{"formula": "tetragonal Zr5Co", "sg": "P4/mmm", "xc": "hybrid DFT (HSE06)", "remark": "without LO-TO splitting", "highest Γ-point phonon frequency [cm-1]": 213}
{"formula": "orthorhombic WRuCoPd", "sg": "Pmmm", "xc": "DFT (r2SCAN)", "remark": "without LO-TO splitting", "highest Γ-point phonon frequency [cm-1]": 245}
{"formula": "ZrSi3C4", "sg": "P-4m2", "xc": "GFN1-xTB (tight binding)", "remark": "without LO-TO splitting", "highest Γ-point phonon frequency [cm-1]": 715}
{"formula": "tetragonal magnesium selenide", "sg": "P42/mnm", "case": "(100)-plane biaxial strain: +1.6%", "xc": "r2SCAN+D3(BJ)", "remark": "without LO-TO splitting", "highest Γ-point phonon frequency [cm-1]": 317}
{"formula": "trigonal GaB2P3", "sg": "P3m1", "xc": "hybrid DFT (HSE06)", "remark": "without LO-TO splitting", "highest Γ-point phonon frequency [cm-1]": 786}
{"formula": "rhombohedral InGa4NAs4", "sg": "R3m", "xc": "PET-MAD-S 1.6 (machine-learned potential)", "remark": "without LO-TO splitting", "highest Γ-point phonon frequency [cm-1]": 576}
{"formula": "tetragonal AgCu2Al", "sg": "P4/mmm", "xc": "DFT (r2SCAN)", "remark": "without LO-TO splitting", "highest Γ-point phonon frequency [cm-1]": 265}
{"formula": "tetragonal Zr3GeO8", "sg": "I-42m", "xc": "DFT (r2SCAN)", "remark": "without LO-TO splitting", "highest Γ-point phonon frequency [cm-1]": 763}
{"formula": "rhombohedral ordered AlAs0.2Sb0.8", "sg": "R3m", "case": "+3% axial strain along [1-100] at fixed cross-section", "xc": "DFT (PBEsol)", "remark": "without LO-TO splitting", "highest Γ-point phonon frequency [cm-1]": 344}
{"formula": "Ba2PdGe", "sg": "Amm2", "xc": "PET-MAD-S 1.6 (machine-learned potential)", "remark": "without LO-TO splitting", "highest Γ-point phonon frequency [cm-1]": 203}
{"formula": "orthorhombic NbPt2", "sg": "Immm", "case": "(001)-plane biaxial strain: +0.8%", "xc": "PET-MAD-S 1.6 (machine-learned potential)", "remark": "without LO-TO splitting", "highest Γ-point phonon frequency [cm-1]": 183}
{"formula": "cubic KTlGeCl6", "sg": "F-43m", "xc": "LDA+SOC", "remark": "without LO-TO splitting", "highest Γ-point phonon frequency [cm-1]": 317}